Relaxed structures from a DFT study of an ordered alloy with C on 1 of 16 Ge sites in Ge (Fd-3m); neutral Ge15C cell of symmetry F-43m, in shear on (111) along [11-2]

They can include metastable forms, forms that only their symmetry keeps from distorting, and reference structures, such as a clean host or a free molecule. Many lattices were held, and may come from another functional.

The crystal with its guest (Ge15C), relaxed in r2SCAN with the lattice free:
{"group": "F-43m", "cell": {"a": 11.108}, "sites": [["C", "4a", 0, 0, 0], ["Ge", "4b", 0, 0, 0.5], ["Ge", "16e", 0.1127, 0.1127, 0.1127], ["Ge", "16e", 0.1255, 0.1255, 0.6255], ["Ge", "24g", 0.0002, 0.25, 0.25]]}

The crystal with its guest (Ge15C), relaxed in r2SCAN with its shear strain held at 1.4% and its other strains free:
{"group": "Cm", "cell": {"a": 13.553, "b": 7.871, "c": 7.909, "beta": 125.51}, "sites": [["C", "2a", 0.0001, 0, 0.0001], ["Ge", "2a", 0.0002, 0.5, 0], ["Ge", "2a", 0.3749, 0, 0.6262], ["Ge", "2a", 0.3749, 0, 0.1242], ["Ge", "2a", 0.3873, 0.5, 0.1127], ["Ge", "2a", 0.3873, 0.5, 0.6623], ["Ge", "2a", 0.4992, 0.5, 0.499], ["Ge", "2a", 0.4999, 0, 0.4997], ["Ge", "4b", 0.1129, 0.2253, 0.1131], ["Ge", "4b", 0.1256, 0.2488, 0.6258], ["Ge", "4b", 0.2498, 0.2501, 0.9996], ["Ge", "4b", 0.2498, 0.2502, 0.4995]]}

The crystal with its guest (Ge15C), relaxed in r2SCAN with its shear strain held at 3.5% and its other strains free:
{"group": "Cm", "cell": {"a": 13.469, "b": 7.886, "c": 7.983, "beta": 125.93}, "sites": [["C", "2a", 0.0001, 0, 0.0002], ["Ge", "2a", 0.0003, 0.5, 0.9999], ["Ge", "2a", 0.3753, 0, 0.627], ["Ge", "2a", 0.3755, 0, 0.125], ["Ge", "2a", 0.3874, 0.5, 0.1126], ["Ge", "2a", 0.3874, 0.5, 0.6626], ["Ge", "2a", 0.4983, 0.5, 0.4979], ["Ge", "2a", 0.4997, 0, 0.4995], ["Ge", "4b", 0.1133, 0.2251, 0.1135], ["Ge", "4b", 0.1257, 0.2484, 0.6261], ["Ge", "4b", 0.2495, 0.2499, 0.9988], ["Ge", "4b", 0.2495, 0.2501, 0.4992]]}

The crystal with its guest (Ge15C), relaxed in r2SCAN with its shear strain held at 7% and its other strains free:
{"group": "Cm", "cell": {"a": 13.342, "b": 7.919, "c": 8.107, "beta": 126.75}, "sites": [["C", "2a", 0.0004, 0, 0.0008], ["Ge", "2a", 0.0003, 0.5, 0.9996], ["Ge", "2a", 0.3759, 0, 0.6279], ["Ge", "2a", 0.3764, 0, 0.1259], ["Ge", "2a", 0.3876, 0.5, 0.1125], ["Ge", "2a", 0.3877, 0.5, 0.6637], ["Ge", "2a", 0.4965, 0.5, 0.4962], ["Ge", "2a", 0.4995, 0, 0.4992], ["Ge", "4b", 0.1138, 0.2248, 0.114], ["Ge", "4b", 0.1257, 0.2477, 0.6262], ["Ge", "4b", 0.2491, 0.2501, 0.499], ["Ge", "4b", 0.2492, 0.2497, 0.9979]]}

The crystal with its guest (Ge15C), relaxed in r2SCAN with its shear strain held at 10.5% and its other strains free:
{"group": "Cm", "cell": {"a": 13.226, "b": 7.949, "c": 8.231, "beta": 127.66}, "sites": [["C", "2a", 0.0008, 0, 0.0014], ["Ge", "2a", 0.0008, 0.5, 0], ["Ge", "2a", 0.3767, 0, 0.6292], ["Ge", "2a", 0.3771, 0, 0.1264], ["Ge", "2a", 0.3881, 0.5, 0.1122], ["Ge", "2a", 0.3883, 0.5, 0.6654], ["Ge", "2a", 0.4942, 0.5, 0.4939], ["Ge", "2a", 0.4991, 0, 0.4986], ["Ge", "4b", 0.1145, 0.2245, 0.1147], ["Ge", "4b", 0.1255, 0.247, 0.6261], ["Ge", "4b", 0.2487, 0.2498, 0.9968], ["Ge", "4b", 0.2488, 0.2502, 0.4989]]}

The crystal with its guest (Ge15C), relaxed in r2SCAN with its shear strain held at 14% and its other strains free:
{"group": "Cm", "cell": {"a": 13.13, "b": 7.981, "c": 8.36, "beta": 128.65}, "sites": [["C", "2a", 0.0009, 0, 0.0017], ["Ge", "2a", 0.0008, 0.5, 0], ["Ge", "2a", 0.3776, 0, 0.6302], ["Ge", "2a", 0.3782, 0, 0.1274], ["Ge", "2a", 0.3887, 0.5, 0.1119], ["Ge", "2a", 0.389, 0.5, 0.6671], ["Ge", "2a", 0.4914, 0.5, 0.4909], ["Ge", "2a", 0.4993, 0, 0.4987], ["Ge", "4b", 0.115, 0.2241, 0.1152], ["Ge", "4b", 0.1255, 0.2458, 0.6262], ["Ge", "4b", 0.2483, 0.2497, 0.996], ["Ge", "4b", 0.2483, 0.2503, 0.4987]]}

The crystal with its guest (Ge15C), relaxed in r2SCAN with its shear strain held at 17.5% and its other strains free:
{"group": "Cm", "cell": {"a": 13.055, "b": 8.008, "c": 8.489, "beta": 129.76}, "sites": [["C", "2a", 0.0009, 0, 0.0014], ["Ge", "2a", 0.0012, 0.5, 0.0005], ["Ge", "2a", 0.3789, 0, 0.6318], ["Ge", "2a", 0.3798, 0, 0.1286], ["Ge", "2a", 0.3894, 0.5, 0.1107], ["Ge", "2a", 0.3897, 0.5, 0.6692], ["Ge", "2a", 0.4875, 0.5, 0.4869], ["Ge", "2a", 0.4994, 0, 0.4991], ["Ge", "4b", 0.1159, 0.2235, 0.1159], ["Ge", "4b", 0.1254, 0.2444, 0.6262], ["Ge", "4b", 0.2476, 0.2502, 0.4986], ["Ge", "4b", 0.2477, 0.2494, 0.9952]]}

The crystal with its guest (Ge15C), relaxed in r2SCAN with its shear strain held at 21% and its other strains free:
{"group": "Cm", "cell": {"a": 12.987, "b": 8.032, "c": 8.618, "beta": 130.87}, "sites": [["C", "2a", 0.0006, 0, 0.0011], ["Ge", "2a", 0.0019, 0.5, 0.0014], ["Ge", "2a", 0.3807, 0, 0.6341], ["Ge", "2a", 0.3813, 0, 0.1296], ["Ge", "2a", 0.3903, 0.5, 0.1092], ["Ge", "2a", 0.391, 0.5, 0.6727], ["Ge", "2a", 0.4827, 0.5, 0.4818], ["Ge", "2a", 0.499, 0, 0.4988], ["Ge", "4b", 0.1173, 0.2228, 0.1174], ["Ge", "4b", 0.125, 0.243, 0.6256], ["Ge", "4b", 0.247, 0.2494, 0.9939], ["Ge", "4b", 0.247, 0.25, 0.4987]]}

The crystal with its guest (Ge15C), relaxed in r2SCAN with its shear strain held at 24.5% and its other strains free:
{"group": "Cm", "cell": {"a": 12.936, "b": 8.051, "c": 8.748, "beta": 132.06}, "sites": [["C", "2a", 0.0015, 0, 0.0019], ["Ge", "2a", 0.0026, 0.5, 0.0024], ["Ge", "2a", 0.3825, 0, 0.6365], ["Ge", "2a", 0.3826, 0, 0.1297], ["Ge", "2a", 0.3919, 0.5, 0.1073], ["Ge", "2a", 0.3928, 0.5, 0.6774], ["Ge", "2a", 0.4766, 0.5, 0.4759], ["Ge", "2a", 0.4977, 0, 0.4976], ["Ge", "4b", 0.1194, 0.2227, 0.1196], ["Ge", "4b", 0.1239, 0.2415, 0.6243], ["Ge", "4b", 0.246, 0.2496, 0.9923], ["Ge", "4b", 0.2465, 0.25, 0.4995]]}

The crystal with its guest (Ge15C), relaxed in r2SCAN with its shear strain held at 31.5% and its other strains free:
{"group": "Cm", "cell": {"a": 12.844, "b": 8.08, "c": 9.003, "beta": 134.38}, "sites": [["C", "2a", 0.0025, 0, 0.0028], ["Ge", "2a", 0.002, 0.5, 0.0018], ["Ge", "2a", 0.3868, 0, 0.1336], ["Ge", "2a", 0.387, 0, 0.64], ["Ge", "2a", 0.3957, 0.5, 0.1055], ["Ge", "2a", 0.3961, 0.5, 0.6867], ["Ge", "2a", 0.4625, 0.5, 0.4623], ["Ge", "2a", 0.4972, 0, 0.4968], ["Ge", "4b", 0.1229, 0.2218, 0.123], ["Ge", "4b", 0.1233, 0.2375, 0.6233], ["Ge", "4b", 0.2443, 0.25, 0.9897], ["Ge", "4b", 0.2447, 0.2501, 0.4992]]}

The crystal with its guest (Ge15C), relaxed in r2SCAN with its shear strain held at 35% and its other strains free:
{"group": "Cm", "cell": {"a": 12.792, "b": 8.087, "c": 8.978, "beta": 134.41}, "sites": [["C", "2a", 0.4997, 0.5, 0.9973], ["Ge", "2a", 0.0002, 0.5, 0.9973], ["Ge", "2a", 0.0002, 0, 0.5035], ["Ge", "2a", 0.0005, 0.5, 0.5467], ["Ge", "2a", 0.2067, 0, 0.3093], ["Ge", "2a", 0.2465, 0.5, 0.3561], ["Ge", "2a", 0.2531, 0, 0.8629], ["Ge", "2a", 0.2927, 0.5, 0.8956], ["Ge", "4b", 0.2447, 0.2506, 0.5013], ["Ge", "4b", 0.2557, 0.2493, 0.0125], ["Ge", "4b", 0.4998, 0.2354, 0.3771], ["Ge", "4b", 0.5, 0.2795, 0.8748]]}

The crystal with its guest (Ge15C), relaxed in r2SCAN with its shear strain held at 28% and its other strains free:
{"group": "Cm", "cell": {"a": 12.882, "b": 8.066, "c": 8.874, "beta": 133.22}, "sites": [["C", "2a", 0.002, 0, 0.0024], ["Ge", "2a", 0.0018, 0.5, 0.0015], ["Ge", "2a", 0.3843, 0, 0.1315], ["Ge", "2a", 0.3845, 0, 0.6377], ["Ge", "2a", 0.3939, 0.5, 0.107], ["Ge", "2a", 0.3943, 0.5, 0.6819], ["Ge", "2a", 0.4703, 0.5, 0.4702], ["Ge", "2a", 0.4977, 0, 0.4973], ["Ge", "4b", 0.1208, 0.2225, 0.1209], ["Ge", "4b", 0.1239, 0.2395, 0.6241], ["Ge", "4b", 0.2452, 0.25, 0.9911], ["Ge", "4b", 0.2456, 0.2501, 0.4992]]}

The crystal with its guest (Ge15C), relaxed in PBEsol with the lattice free:
{"group": "F-43m", "cell": {"a": 11.085}, "sites": [["C", "4a", 0, 0, 0], ["Ge", "4b", 0, 0, 0.5], ["Ge", "16e", 0.1118, 0.1118, 0.1118], ["Ge", "16e", 0.1257, 0.1257, 0.6257], ["Ge", "24g", 0.0013, 0.25, 0.25]]}

The crystal with its guest (Ge15C), relaxed in PBEsol with its shear strain held at 1.4% and its other strains free:
{"group": "Cm", "cell": {"a": 13.521, "b": 7.855, "c": 7.89, "beta": 125.51}, "sites": [["C", "2a", 0.0001, 0, 0.0001], ["Ge", "2a", 0.0012, 0.5, 0.001], ["Ge", "2a", 0.3746, 0, 0.6263], ["Ge", "2a", 0.3747, 0, 0.1236], ["Ge", "2a", 0.3882, 0.5, 0.1118], ["Ge", "2a", 0.3883, 0.5, 0.6651], ["Ge", "2a", 0.4981, 0.5, 0.498], ["Ge", "2a", 0.5, 0, 0.4999], ["Ge", "4b", 0.112, 0.2236, 0.1121], ["Ge", "4b", 0.1257, 0.2483, 0.6258], ["Ge", "4b", 0.2498, 0.251, 0.0006], ["Ge", "4b", 0.2499, 0.2512, 0.4986]]}

The crystal with its guest (Ge15C), relaxed in PBEsol with its shear strain held at 3.5% and its other strains free:
{"group": "Cm", "cell": {"a": 13.444, "b": 7.872, "c": 7.967, "beta": 125.96}, "sites": [["C", "2a", 0.0002, 0, 0.0003], ["Ge", "2a", 0.0012, 0.5, 0.001], ["Ge", "2a", 0.3751, 0, 0.6273], ["Ge", "2a", 0.3754, 0, 0.1247], ["Ge", "2a", 0.3883, 0.5, 0.1115], ["Ge", "2a", 0.3886, 0.5, 0.6657], ["Ge", "2a", 0.497, 0.5, 0.4966], ["Ge", "2a", 0.4997, 0, 0.4998], ["Ge", "4b", 0.1125, 0.2236, 0.1127], ["Ge", "4b", 0.1257, 0.2479, 0.6259], ["Ge", "4b", 0.2495, 0.2507, 0.9995], ["Ge", "4b", 0.2496, 0.2511, 0.4985]]}

The crystal with its guest (Ge15C), relaxed in PBEsol with its shear strain held at 7% and its other strains free:
{"group": "Cm", "cell": {"a": 13.311, "b": 7.908, "c": 8.089, "beta": 126.75}, "sites": [["C", "2a", 0.0003, 0, 0.0007], ["Ge", "2a", 0.0013, 0.5, 0.0006], ["Ge", "2a", 0.376, 0, 0.6283], ["Ge", "2a", 0.3764, 0, 0.1258], ["Ge", "2a", 0.3884, 0.5, 0.1115], ["Ge", "2a", 0.3888, 0.5, 0.6671], ["Ge", "2a", 0.4949, 0.5, 0.4945], ["Ge", "2a", 0.4998, 0, 0.4994], ["Ge", "4b", 0.113, 0.2233, 0.1133], ["Ge", "4b", 0.1257, 0.2469, 0.6262], ["Ge", "4b", 0.249, 0.2504, 0.9984], ["Ge", "4b", 0.2492, 0.251, 0.4982]]}

The crystal with its guest (Ge15C), relaxed in PBEsol with its shear strain held at 10.5% and its other strains free:
{"group": "Cm", "cell": {"a": 13.199, "b": 7.943, "c": 8.214, "beta": 127.67}, "sites": [["C", "2a", 0.0006, 0, 0.001], ["Ge", "2a", 0.0017, 0.5, 0.0011], ["Ge", "2a", 0.3768, 0, 0.6299], ["Ge", "2a", 0.3775, 0, 0.127], ["Ge", "2a", 0.389, 0.5, 0.1109], ["Ge", "2a", 0.3896, 0.5, 0.669], ["Ge", "2a", 0.4919, 0.5, 0.4912], ["Ge", "2a", 0.4997, 0, 0.4995], ["Ge", "4b", 0.1137, 0.223, 0.1139], ["Ge", "4b", 0.1255, 0.2457, 0.626], ["Ge", "4b", 0.2486, 0.2503, 0.9972], ["Ge", "4b", 0.2488, 0.251, 0.498]]}

The crystal with its guest (Ge15C), relaxed in PBEsol with its shear strain held at 14% and its other strains free:
{"group": "Cm", "cell": {"a": 13.104, "b": 7.969, "c": 8.339, "beta": 128.72}, "sites": [["C", "2a", 0.0008, 0, 0.0013], ["Ge", "2a", 0.0021, 0.5, 0.0017], ["Ge", "2a", 0.3783, 0, 0.6315], ["Ge", "2a", 0.3788, 0, 0.128], ["Ge", "2a", 0.3896, 0.5, 0.1098], ["Ge", "2a", 0.3904, 0.5, 0.6715], ["Ge", "2a", 0.4876, 0.5, 0.4871], ["Ge", "2a", 0.4999, 0, 0.4997], ["Ge", "4b", 0.1147, 0.2225, 0.1149], ["Ge", "4b", 0.1252, 0.2439, 0.6256], ["Ge", "4b", 0.248, 0.2501, 0.996], ["Ge", "4b", 0.2484, 0.2508, 0.4982]]}

The crystal with its guest (Ge15C), relaxed in PBEsol with its shear strain held at 17.5% and its other strains free:
{"group": "Cm", "cell": {"a": 13.023, "b": 7.985, "c": 8.467, "beta": 129.79}, "sites": [["C", "2a", 0.0011, 0, 0.0016], ["Ge", "2a", 0.0001, 0.5, 0.4999], ["Ge", "2a", 0.0026, 0.5, 0.0024], ["Ge", "2a", 0.38, 0, 0.6336], ["Ge", "2a", 0.3805, 0, 0.1295], ["Ge", "2a", 0.3909, 0.5, 0.1085], ["Ge", "2a", 0.3918, 0.5, 0.6754], ["Ge", "2a", 0.4813, 0.5, 0.4804], ["Ge", "4b", 0.1163, 0.2221, 0.1164], ["Ge", "4b", 0.1245, 0.2416, 0.625], ["Ge", "4b", 0.2473, 0.2502, 0.9946], ["Ge", "4b", 0.2477, 0.251, 0.4984]]}

The crystal with its guest (Ge15C), relaxed in PBEsol with its shear strain held at 24.5% and its other strains free:
{"group": "Cm", "cell": {"a": 12.889, "b": 8.011, "c": 8.716, "beta": 132.09}, "sites": [["C", "2a", 0.004, 0, 0.0044], ["Ge", "2a", 0.0033, 0.5, 0.0031], ["Ge", "2a", 0.3838, 0, 0.6374], ["Ge", "2a", 0.384, 0, 0.132], ["Ge", "2a", 0.3952, 0.5, 0.1052], ["Ge", "2a", 0.3965, 0.5, 0.6872], ["Ge", "2a", 0.4627, 0.5, 0.462], ["Ge", "2a", 0.4998, 0, 0.4996], ["Ge", "4b", 0.1216, 0.2355, 0.6218], ["Ge", "4b", 0.1217, 0.222, 0.1218], ["Ge", "4b", 0.2458, 0.251, 0.9909], ["Ge", "4b", 0.2464, 0.2516, 0.5]]}

The crystal with its guest (Ge15C), relaxed in PBEsol with its shear strain held at 28% and its other strains free:
{"group": "Cm", "cell": {"a": 12.828, "b": 8.019, "c": 8.838, "beta": 133.24}, "sites": [["C", "2a", 0.0065, 0, 0.0069], ["Ge", "2a", 0.0001, 0.5, 0.5001], ["Ge", "2a", 0.0037, 0.5, 0.0038], ["Ge", "2a", 0.3861, 0, 0.1341], ["Ge", "2a", 0.3863, 0, 0.6396], ["Ge", "2a", 0.398, 0.5, 0.1044], ["Ge", "2a", 0.3993, 0.5, 0.6935], ["Ge", "2a", 0.4498, 0.5, 0.4491], ["Ge", "4b", 0.1193, 0.2313, 0.6194], ["Ge", "4b", 0.1251, 0.2218, 0.1252], ["Ge", "4b", 0.2449, 0.2514, 0.9887], ["Ge", "4b", 0.2457, 0.2519, 0.501]]}

The crystal with its guest (Ge15C), relaxed in PBEsol with its shear strain held at 21% and its other strains free:
{"group": "Cm", "cell": {"a": 12.944, "b": 7.993, "c": 8.585, "beta": 130.96}, "sites": [["C", "2a", 0.0024, 0, 0.0028], ["Ge", "2a", 0.0026, 0.5, 0.0028], ["Ge", "2a", 0.3814, 0, 0.1295], ["Ge", "2a", 0.3817, 0, 0.6357], ["Ge", "2a", 0.3934, 0.5, 0.1073], ["Ge", "2a", 0.3943, 0.5, 0.681], ["Ge", "2a", 0.4738, 0.5, 0.4729], ["Ge", "2a", 0.4991, 0, 0.499], ["Ge", "4b", 0.1188, 0.2223, 0.119], ["Ge", "4b", 0.1233, 0.2394, 0.6235], ["Ge", "4b", 0.2464, 0.251, 0.9929], ["Ge", "4b", 0.2471, 0.2514, 0.4991]]}

The crystal with its guest (Ge15C), relaxed in RPBE with the lattice free:
{"group": "F-43m", "cell": {"a": 11.367}, "sites": [["C", "4a", 0, 0, 0], ["Ge", "4b", 0, 0, 0.5], ["Ge", "16e", 0.112, 0.112, 0.888], ["Ge", "16e", 0.1256, 0.1256, 0.3744], ["Ge", "24g", 0.0005, 0.25, 0.75]]}

The crystal with its guest (Ge15C), relaxed in RPBE with its shear strain held at 1.4% and its other strains free:
{"group": "Cm", "cell": {"a": 13.858, "b": 8.047, "c": 8.086, "beta": 125.52}, "sites": [["C", "2a", 0.0001, 0, 0.0002], ["Ge", "2a", 0.0005, 0.5, 0.0003], ["Ge", "2a", 0.3747, 0, 0.6262], ["Ge", "2a", 0.3747, 0, 0.1236], ["Ge", "2a", 0.388, 0.5, 0.6643], ["Ge", "2a", 0.388, 0.5, 0.1119], ["Ge", "2a", 0.499, 0.5, 0.4988], ["Ge", "2a", 0.4999, 0, 0.4999], ["Ge", "4b", 0.1122, 0.2238, 0.1123], ["Ge", "4b", 0.1257, 0.2485, 0.6258], ["Ge", "4b", 0.2498, 0.2503, 0.9999], ["Ge", "4b", 0.2498, 0.2504, 0.4993]]}

The crystal with its guest (Ge15C), relaxed in RPBE with its shear strain held at 3.5% and its other strains free:
{"group": "Cm", "cell": {"a": 13.775, "b": 8.069, "c": 8.164, "beta": 125.93}, "sites": [["C", "2a", 0.0002, 0, 0.0005], ["Ge", "2a", 0.0004, 0.5, 0], ["Ge", "2a", 0.3751, 0, 0.627], ["Ge", "2a", 0.3753, 0, 0.1244], ["Ge", "2a", 0.3881, 0.5, 0.1119], ["Ge", "2a", 0.3882, 0.5, 0.6649], ["Ge", "2a", 0.4981, 0.5, 0.4979], ["Ge", "2a", 0.4998, 0, 0.4996], ["Ge", "4b", 0.1125, 0.2237, 0.1127], ["Ge", "4b", 0.1258, 0.2481, 0.626], ["Ge", "4b", 0.2495, 0.2501, 0.999], ["Ge", "4b", 0.2496, 0.2503, 0.4992]]}

The crystal with its guest (Ge15C), relaxed in RPBE with its shear strain held at 7% and its other strains free:
{"group": "Cm", "cell": {"a": 13.639, "b": 8.098, "c": 8.289, "beta": 126.73}, "sites": [["C", "2a", 0.0005, 0, 0.0009], ["Ge", "2a", 0.0005, 0.5, 0.9999], ["Ge", "2a", 0.3758, 0, 0.6281], ["Ge", "2a", 0.3761, 0, 0.1254], ["Ge", "2a", 0.3883, 0.5, 0.1118], ["Ge", "2a", 0.3885, 0.5, 0.6659], ["Ge", "2a", 0.4964, 0.5, 0.496], ["Ge", "2a", 0.4995, 0, 0.4992], ["Ge", "4b", 0.113, 0.2235, 0.1133], ["Ge", "4b", 0.1258, 0.2475, 0.6263], ["Ge", "4b", 0.2491, 0.2499, 0.9979], ["Ge", "4b", 0.2493, 0.2503, 0.4989]]}

The crystal with its guest (Ge15C), relaxed in RPBE with its shear strain held at 10.5% and its other strains free:
{"group": "Cm", "cell": {"a": 13.522, "b": 8.132, "c": 8.418, "beta": 127.62}, "sites": [["C", "2a", 0.0007, 0, 0.0013], ["Ge", "2a", 0.0007, 0.5, 0.0001], ["Ge", "2a", 0.3765, 0, 0.6293], ["Ge", "2a", 0.377, 0, 0.1264], ["Ge", "2a", 0.3887, 0.5, 0.1114], ["Ge", "2a", 0.389, 0.5, 0.6672], ["Ge", "2a", 0.4943, 0.5, 0.4936], ["Ge", "2a", 0.4994, 0, 0.4991], ["Ge", "4b", 0.1134, 0.2231, 0.1137], ["Ge", "4b", 0.1258, 0.2467, 0.6264], ["Ge", "4b", 0.2487, 0.2498, 0.9969], ["Ge", "4b", 0.2489, 0.2504, 0.4987]]}

The crystal with its guest (Ge15C), relaxed in RPBE with its shear strain held at 14% and its other strains free:
{"group": "Cm", "cell": {"a": 13.434, "b": 8.167, "c": 8.554, "beta": 128.63}, "sites": [["C", "2a", 0.0009, 0, 0.0017], ["Ge", "2a", 0.001, 0.5, 0.0004], ["Ge", "2a", 0.3775, 0, 0.6306], ["Ge", "2a", 0.378, 0, 0.1272], ["Ge", "2a", 0.3893, 0.5, 0.1109], ["Ge", "2a", 0.3897, 0.5, 0.6691], ["Ge", "2a", 0.4915, 0.5, 0.4908], ["Ge", "2a", 0.4994, 0, 0.4991], ["Ge", "4b", 0.114, 0.2226, 0.1142], ["Ge", "4b", 0.1257, 0.2456, 0.6263], ["Ge", "4b", 0.2482, 0.2498, 0.996], ["Ge", "4b", 0.2485, 0.2504, 0.4987]]}

The crystal with its guest (Ge15C), relaxed in RPBE with its shear strain held at 17.5% and its other strains free:
{"group": "Cm", "cell": {"a": 13.347, "b": 8.193, "c": 8.684, "beta": 129.69}, "sites": [["C", "2a", 0.0009, 0, 0.0017], ["Ge", "2a", 0.0012, 0.5, 0.0008], ["Ge", "2a", 0.3787, 0, 0.6322], ["Ge", "2a", 0.3793, 0, 0.1283], ["Ge", "2a", 0.3905, 0.5, 0.1099], ["Ge", "2a", 0.3912, 0.5, 0.6728], ["Ge", "2a", 0.4868, 0.5, 0.4859], ["Ge", "2a", 0.4994, 0, 0.4992], ["Ge", "4b", 0.115, 0.2221, 0.1151], ["Ge", "4b", 0.1253, 0.2439, 0.6259], ["Ge", "4b", 0.2477, 0.2499, 0.9949], ["Ge", "4b", 0.2481, 0.2506, 0.4987]]}

The crystal with its guest (Ge15C), relaxed in RPBE with its shear strain held at 21% and its other strains free:
{"group": "Cm", "cell": {"a": 13.28, "b": 8.214, "c": 8.816, "beta": 130.83}, "sites": [["C", "2a", 0.0012, 0, 0.0019], ["Ge", "2a", 0.0013, 0.5, 0.001], ["Ge", "2a", 0.3801, 0, 0.6339], ["Ge", "2a", 0.3807, 0, 0.1292], ["Ge", "2a", 0.3921, 0.5, 0.1086], ["Ge", "2a", 0.393, 0.5, 0.6773], ["Ge", "2a", 0.4811, 0.5, 0.4801], ["Ge", "2a", 0.4993, 0, 0.4991], ["Ge", "4b", 0.1163, 0.2218, 0.1164], ["Ge", "4b", 0.1248, 0.2422, 0.6253], ["Ge", "4b", 0.247, 0.2501, 0.9938], ["Ge", "4b", 0.2475, 0.2508, 0.499]]}

The crystal with its guest (Ge15C), relaxed in RPBE with its shear strain held at 28% and its other strains free:
{"group": "Cm", "cell": {"a": 13.173, "b": 8.233, "c": 9.077, "beta": 133.19}, "sites": [["C", "2a", 0.0037, 0, 0.0041], ["Ge", "2a", 0.0008, 0.5, 0.0007], ["Ge", "2a", 0.3845, 0, 0.6373], ["Ge", "2a", 0.3848, 0, 0.1332], ["Ge", "2a", 0.3966, 0.5, 0.1056], ["Ge", "2a", 0.3975, 0.5, 0.6891], ["Ge", "2a", 0.4623, 0.5, 0.4615], ["Ge", "2a", 0.4999, 0, 0.4998], ["Ge", "4b", 0.1208, 0.2213, 0.1209], ["Ge", "4b", 0.1226, 0.2359, 0.6228], ["Ge", "4b", 0.2456, 0.2509, 0.9905], ["Ge", "4b", 0.246, 0.2513, 0.5001]]}

The crystal with its guest (Ge15C), relaxed in RPBE with its shear strain held at 24.5% and its other strains free:
{"group": "Cm", "cell": {"a": 13.23, "b": 8.232, "c": 8.95, "beta": 132.01}, "sites": [["C", "2a", 0.0021, 0, 0.0026], ["Ge", "2a", 0.0008, 0.5, 0.0005], ["Ge", "2a", 0.3819, 0, 0.6352], ["Ge", "2a", 0.3821, 0, 0.1306], ["Ge", "2a", 0.3941, 0.5, 0.1074], ["Ge", "2a", 0.3949, 0.5, 0.6823], ["Ge", "2a", 0.4741, 0.5, 0.4735], ["Ge", "2a", 0.4993, 0, 0.4993], ["Ge", "4b", 0.118, 0.2216, 0.1181], ["Ge", "4b", 0.1241, 0.2399, 0.6244], ["Ge", "4b", 0.2464, 0.2505, 0.9924], ["Ge", "4b", 0.2468, 0.251, 0.4994]]}

The crystal with its guest (Ge15C), relaxed in RPBE with its shear strain held at 26.25% and its other strains free:
{"group": "Cm", "cell": {"a": 13.204, "b": 8.237, "c": 9.015, "beta": 132.6}, "sites": [["C", "2a", 0.0026, 0, 0.0029], ["Ge", "2a", 0.0004, 0.5, 0.0002], ["Ge", "2a", 0.383, 0, 0.6359], ["Ge", "2a", 0.3831, 0, 0.1318], ["Ge", "2a", 0.3953, 0.5, 0.1067], ["Ge", "2a", 0.3962, 0.5, 0.6854], ["Ge", "2a", 0.4696, 0.5, 0.4691], ["Ge", "2a", 0.4996, 0, 0.4996], ["Ge", "4b", 0.119, 0.2215, 0.119], ["Ge", "4b", 0.1237, 0.2384, 0.624], ["Ge", "4b", 0.246, 0.2508, 0.9916], ["Ge", "4b", 0.2464, 0.2512, 0.4996]]}
